Simulation summary

AgSe (Fm-3m), (100) facet | r²SCAN | work function 5.42 eV
LaTa₇W₂ (P4/nmm), (001) facet | r²SCAN | work function 2.73 eV
BaPd2Si (Pnma), (101) surface | r²SCAN | work function 2.78 eV
IrCuAs₄ (P2/m), (110) facet | r2SCAN+rVV10 | work function 5.01 eV
La₄Sn (I4/m), (121) facet | r2SCAN+rVV10 | work function 3.22 eV
AlB2-type NbB₂, (10-11) facet | r²SCAN | work function 4.36 eV [experimental value: NbB2 (P6/mmm): work function 3.65 eV (probably effective work function, thermionic emission)]
NaCu₄S₄ (P-3m1), (10-13) facet | PBE | work function 4.98 eV
LiScAu₂ (Fm-3m), (111) facet | r2SCAN+rVV10 | work function 3.29 eV